amorphous indium gallium oxide with an atomic In:Ga ratio of 1:2, O atom (of a hydroxyl; neighbours Ga at 2.00 Å (which has 5 O), In at 2.19 Å (5 O), In at 2.40 Å (6 O); H at 0.986 Å; 0.99 Å from the defect) at interstitial H (charge +1; as a hydroxyl; nearest metals Ga at 2.5 Å, In at 2.6 Å, Ga at 2.6 Å, In at 2.7 Å and In at 2.9 Å)
functional: r2SCAN
remark: not checked against measurements; a learned potential made the glass; without the cell's charged background, about 0.2 eV higher per unit of positive charge; with the core hole its sign may differ
initial-state O 1s binding energy relative to the average for oxygen in the defect-free film: 1.17 eV
initial-state chemical shift of the O 1s XPS binding energy from the same atom's defect-free value: 1.59 eV

a-InGaZnO4 at a low density of 5.24 g/cm³, O atom (bonded to 1 In and 2 Ga; 3.63 Å from the defect) at interstitial H (charge -1; as a hydroxyl; nearest metals Zn at 2.6 Å, In at 2.7 Å, Ga at 3.4 Å, Ga at 3.5 Å and Zn at 3.6 Å)
functional: r2SCAN
remark: not checked against measurements; a learned potential made the glass; metals trap two of the electrons, and in HSE06 such forms are almost never as stable as charge +1; includes a lasting rearrangement of the glass; without the cell's charged background, about 0.2 eV higher per unit of positive charge; with the core hole its sign may differ
initial-state O 1s binding energy relative to the average for oxygen in the defect-free film: 0.35 eV
initial-state chemical shift of the O 1s XPS binding energy from the same atom's defect-free value: -0.05 eV

amorphous indium zinc oxide with an atomic In:Zn ratio of 1:5, O atom (bonded to 2 In and 2 Zn; 2.62 Å from the defect) at an O vacancy (charge 0; the missing O was bonded to 2 In and 2 Zn; nearest metals In at 1.5 Å, Zn at 2.0 Å, In at 2.5 Å, Zn at 2.5 Å and Zn at 3.3 Å)
functional: r2SCAN
remark: not checked against measurements; a learned potential made the glass; includes a lasting rearrangement of the glass; with the core hole its sign may differ
initial-state O 1s binding energy relative to the average for oxygen in the defect-free film: -0.10 eV
initial-state chemical shift of the O 1s XPS binding energy from the same atom's defect-free value: 0.17 eV

amorphous oxide with a metal composition of In:Ga:Zn = 5:1:6, O atom (bonded to 4 Zn; 3.14 Å from the defect) at an O vacancy (charge +2; the missing O was bonded to 2 In and 2 Zn; nearest metals In at 2.2 Å, Zn at 2.5 Å, Zn at 2.5 Å, Zn at 2.9 Å and Zn at 3.2 Å)
functional: r2SCAN
remark: not checked against measurements; a learned potential made the glass; includes a lasting rearrangement of the glass; without the cell's charged background, about 0.2 eV higher per unit of positive charge; with the core hole its sign may differ
initial-state O 1s binding energy relative to the average for oxygen in the defect-free film: -0.20 eV
initial-state chemical shift of the O 1s XPS binding energy from the same atom's defect-free value: 0.19 eV

amorphous indium gallium oxide with an atomic In:Ga ratio of 1:1, O atom (bonded to 2 In and 2 Ga; 3.99 Å from the defect) at an O vacancy (charge +2; the missing O was bonded to 4 In; nearest metals In at 2.1 Å, In at 2.2 Å, In at 2.2 Å, In at 2.2 Å and Ga at 3.4 Å)
functional: r2SCAN
remark: not checked against measurements; a learned potential made the glass; without the cell's charged background, about 0.2 eV higher per unit of positive charge; with the core hole its sign may differ
initial-state O 1s binding energy relative to the average for oxygen in the defect-free film: 0.28 eV
initial-state chemical shift of the O 1s XPS binding energy from the same atom's defect-free value: -0.19 eV

amorphous oxide with a metal composition of In:Ga:Zn = 2:1:3, O atom (bonded to 1 Ga and 2 Zn; 2.86 Å from the defect) at an O vacancy (charge +2; the missing O was bonded to 1 Ga and 3 Zn; nearest metals Zn at 2.3 Å, Zn at 2.4 Å, Zn at 2.6 Å, Ga at 3.0 Å and Zn at 3.4 Å)
functional: r2SCAN
remark: not checked against measurements; a learned potential made the glass; without the cell's charged background, about 0.2 eV higher per unit of positive charge; with the core hole its sign may differ
initial-state O 1s binding energy relative to the average for oxygen in the defect-free film: 0.02 eV
initial-state chemical shift of the O 1s XPS binding energy from the same atom's defect-free value: 0.18 eV

amorphous In-Zn oxide (In:Zn = 1:2), O atom (bonded to 1 In and 3 Zn; 3.06 Å from the defect) at an O vacancy holding two H (charge 0; as two H on metals; the missing O was bonded to 1 In and 3 Zn; nearest metals Zn at 1.9 Å, Zn at 2.0 Å, In at 2.1 Å, Zn at 2.7 Å and Zn at 2.9 Å)
functional: r2SCAN
remark: not checked against measurements; a learned potential made the glass; with the core hole its sign may differ
initial-state O 1s binding energy relative to the average for oxygen in the defect-free film: 0.12 eV
initial-state chemical shift of the O 1s XPS binding energy from the same atom's defect-free value: -0.30 eV

amorphous oxide with a metal composition of In:Ga:Zn = 4:1:1, O atom (bonded to 3 In; 2.84 Å from the defect) at an O vacancy (charge 0; the missing O was bonded to 4 In; nearest metals In at 1.6 Å, In at 1.9 Å, In at 2.0 Å, In at 2.7 Å and In at 3.6 Å)
functional: r2SCAN
remark: not checked against measurements; a learned potential made the glass; with the core hole its sign may differ
initial-state O 1s binding energy relative to the average for oxygen in the defect-free film: 0.06 eV
initial-state chemical shift of the O 1s XPS binding energy from the same atom's defect-free value: 0.25 eV

amorphous Ga2O3, O atom (bonded to 3 Ga; 2.29 Å from the defect) at interstitial H (charge -1; as H on metal; nearest metals Ga at 1.6 Å, Ga at 2.8 Å, Ga at 2.9 Å, Ga at 3.0 Å and Ga at 3.2 Å)
functional: r2SCAN
remark: not checked against measurements; a learned potential made the glass; usually not the lowest form at this charge; without the cell's charged background, about 0.2 eV higher per unit of positive charge; with the core hole its sign may differ
initial-state O 1s binding energy relative to the average for oxygen in the defect-free film: -0.37 eV
initial-state chemical shift of the O 1s XPS binding energy from the same atom's defect-free value: -0.37 eV

amorphous gallium zinc oxide with an atomic Ga:Zn ratio of 5:1, O atom (bonded to 3 Ga and 1 Zn; to 2 Ga and 1 Zn without the defect; 2.84 Å from the defect) at interstitial H (charge -1; as H on metal; nearest metals Ga at 1.5 Å, Zn at 2.0 Å, Ga at 3.0 Å, Ga at 3.3 Å and Ga at 3.3 Å)
functional: r2SCAN
remark: not checked against measurements; a learned potential made the glass; usually not the lowest form at this charge; includes a lasting rearrangement of the glass; without the cell's charged background, about 0.2 eV higher per unit of positive charge; with the core hole its sign may differ
initial-state O 1s binding energy relative to the average for oxygen in the defect-free film: 0.14 eV
initial-state chemical shift of the O 1s XPS binding energy from the same atom's defect-free value: 0.59 eV

amorphous indium zinc oxide with an atomic In:Zn ratio of 2:1, O atom (bonded to 2 In and 2 Zn; 2.76 Å from the defect) at an O vacancy holding two H (charge 0; as two H on metals; the missing O was bonded to 1 In and 2 Zn; nearest metals Zn at 2.0 Å, In at 2.1 Å, Zn at 2.3 Å, In at 3.4 Å and In at 3.4 Å)
functional: r2SCAN
remark: not checked against measurements; a learned potential made the glass; with the core hole its sign may differ
initial-state O 1s binding energy relative to the average for oxygen in the defect-free film: 0.32 eV
initial-state chemical shift of the O 1s XPS binding energy from the same atom's defect-free value: 0.09 eV

amorphous oxide with a metal composition of In:Ga:Zn = 4:2:3, O atom (bonded to 3 In and 1 Zn; 3.07 Å from the defect) at an O vacancy holding one H (charge -1; as H on metal; the missing O was bonded to 1 In, 1 Ga and 2 Zn; nearest metals Zn at 1.6 Å, Ga at 1.7 Å, Zn at 2.0 Å, In at 2.6 Å and Zn at 3.2 Å)
functional: r2SCAN
remark: not checked against measurements; a learned potential made the glass; it may ionize in a larger cell; metals trap two of the electrons, and in HSE06 such forms are almost never as stable as charge +1; without the cell's charged background, about 0.2 eV higher per unit of positive charge; with the core hole its sign may differ
initial-state O 1s binding energy relative to the average for oxygen in the defect-free film: -0.49 eV
initial-state chemical shift of the O 1s XPS binding energy from the same atom's defect-free value: -0.14 eV

amorphous oxide with a metal composition of In:Ga:Zn = 3:1:2, O atom (bonded to 1 In, 1 Ga and 1 Zn; 2.69 Å from the defect) at an O vacancy holding one H (charge -1; as H on metal; the missing O was bonded to 3 In and 1 Ga; nearest metals In at 2.0 Å, Ga at 2.1 Å, In at 2.2 Å, In at 2.2 Å and Zn at 3.3 Å)
functional: r2SCAN
remark: not checked against measurements; a learned potential made the glass; it may ionize in a larger cell; metals trap two of the electrons, and in HSE06 such forms are almost never as stable as charge +1; without the cell's charged background, about 0.2 eV higher per unit of positive charge; with the core hole its sign may differ
initial-state O 1s binding energy relative to the average for oxygen in the defect-free film: 0.02 eV
initial-state chemical shift of the O 1s XPS binding energy from the same atom's defect-free value: 0.30 eV

amorphous In-Ga-Zn oxide (In:Ga:Zn = 2:1:2), O atom (bonded to 1 In and 3 Zn; 2.95 Å from the defect) at interstitial H (charge -1; as H on metal; nearest metals Zn at 1.7 Å, Zn at 1.7 Å, In at 3.2 Å, In at 3.2 Å and Zn at 3.5 Å)
functional: r2SCAN
remark: not checked against measurements; a learned potential made the glass; usually not the lowest form at this charge; without the cell's charged background, about 0.2 eV higher per unit of positive charge; with the core hole its sign may differ
initial-state O 1s binding energy relative to the average for oxygen in the defect-free film: -0.13 eV
initial-state chemical shift of the O 1s XPS binding energy from the same atom's defect-free value: 0.05 eV

amorphous In-Ga-Zn oxide (In:Ga:Zn = 1:3:6), O atom (bonded to 2 Ga and 2 Zn; 3.05 Å from the defect) at an O vacancy (charge +2; the missing O was bonded to 1 Ga and 3 Zn; nearest metals Zn at 1.7 Å, Ga at 2.3 Å, Ga at 2.6 Å, Zn at 2.8 Å and Zn at 2.8 Å)
functional: r2SCAN
remark: not checked against measurements; a learned potential made the glass; includes a lasting rearrangement of the glass; without the cell's charged background, about 0.2 eV higher per unit of positive charge; with the core hole its sign may differ
initial-state O 1s binding energy relative to the average for oxygen in the defect-free film: 0.54 eV
initial-state chemical shift of the O 1s XPS binding energy from the same atom's defect-free value: -0.30 eV

amorphous In-Ga-Zn oxide (In:Ga:Zn = 2:1:1), O atom (of a hydroxyl; neighbours Zn at 2.02 Å (which has 5 O), In at 2.19 Å (6 O), In at 2.56 Å (5 O); H at 0.981 Å; 0.98 Å from the defect) at two interstitial H from a split H2 (charge 0; as one H on metal and a hydroxyl; the metals nearest to either H are In at 1.7 Å, Zn at 2.5 Å, Ga at 2.6 Å, In at 2.6 Å and Ga at 3.0 Å)
functional: r2SCAN
remark: not checked against measurements; a learned potential made the glass; the structure isn't a minimum in HSE06; with the core hole its sign may differ
initial-state O 1s binding energy relative to the average for oxygen in the defect-free film: 0.81 eV
initial-state chemical shift of the O 1s XPS binding energy from the same atom's defect-free value: 1.17 eV